Computed values

- InGaMgO4 [R3m]: LDA CBM effective mass 0.24 m₀
- Sr2YBiO2Te3 [Cm], -2.4% biaxial strain in the (001) plane: r2SCAN CBM effective mass 0.63 m₀